compound	case	functional	Mayer bond order of the additional Cl–Ge bond between the two reactants	sum of Hirshfeld charges on the atoms of the first reactant [e]
pre-reaction complex of the gas-phase insertion Ta(CH3)3Cl2 + GeH2 → Ta(GeH2CH3)(CH3)2Cl2	singlet spin state	ωB97X-D3(BJ)	0.75	-0.12